DFT results

crystal	case	theory	remark	overall activation barrier Ea (not ZPE-corrected) [eV]
outward diffusion of N at the Mo(100) surface	1.3 N atoms/nm², from its most stable site up to 2.15 Å deep to that on the surface	r2SCAN+rVV10 on rescaled rev-vdW-DF2 geometries	the same calculation in rev-vdW-DF2 missed its lab check; run without spin, though it may be magnetic	2.04